DFT results

Within r2SCAN, double perovskite La2ZnRhO6 (010) (5.7 Å slab) is found to have an ionization energy of 5.13 eV.

Within HSE06, monoclinic Ag2Te2S (010) in C2/m, No. 12 (4.2 Å slab) is found to have an ionization energy of 5.74 eV.

Within optPBE-vdW, a (001)-cut slab of CdHfF6 (thickness ≈ 8 Å, Br substituted for the outermost F) is found to have an ionization energy of 7.83 eV.

The (11-20) surface of delafossite CuAlO2 in R-3m (8.5 Å film) was studied in PBEsol, where its ionization energy equals 4.69 eV.

Within HISS, hexagonal La2LuScO6 (11-20) in P-6m2, No. 187 (7.5 Å slab) is found to have an ionization energy of 5.96 eV.

Within r2SCAN, the (110) surface plane of monoclinic MnGa2O4 (manganese gallate) in C2/m, No. 12 (11.5 Å slab) (remark: not the ground state) is found to have an ionization energy of 4.54 eV.

Within PBEsol+D3, an atomically thin sheet of orthorhombic SrO4Cl2 in Ccce, No. 68 (2 monolayers) is found to have an ionization energy of 4.66 eV.

Within HISS, the (001) surface of Ti2GeO6 in P42/mnm (13.2 Å film) is found to have an ionization energy of 7.48 eV.